Computed values

| Formula | Symmetry | Method | net magnetic moment μ [μ_B/atom] |
|---|---|---|---|
| RaSnWO6 | Cmcm | r²SCAN | 0.00 |
| Mo$_3$Ni$_2$O$_8$ | P6$_3$mc, #186 | HSE | 0.00 |
| NaWO3 | Pm-3m | r²SCAN | 0.00 |
| Bi$_3$Pd$_2$YSr | P2$_1$/m, #11 | r²SCAN | 0.00 |